First-principles data

ZrSn3S8, 2D sheet by rSCAN -> E_vac − E_VBM 7.0 eV